Simulation summary

Compound; Symmetry; System; Theory; Remark; ΔE_f [eV]
Ti2Ga; P6_3/mmc; neutral vacant Ti site (VTi) (11-fold site), supercell size: 36 atoms, chemical potential limit: Ti-rich; PBEsol; -; 1.98
NbWMo2Se8; P-6m2; neutral W-on-Mo antisite defect (WMo), pure-element reservoirs, 36-atom supercell; optB88-vdW; doubtful: it includes the strain energy of another functional's geometry; 0.34
Nb3CN2; P-6m2; neutral Nb vacancy (next to 3 C and 3 N), 24-atom cell, from the pure elements; PBE; doubtful: it includes the strain energy of another functional's geometry; 3.82
Al2O3; R3m; neutral O vacancy (site 1 of 3), 35-atom cell, Al-rich; PET-OMat-S (machine-learned potential); -; 0.79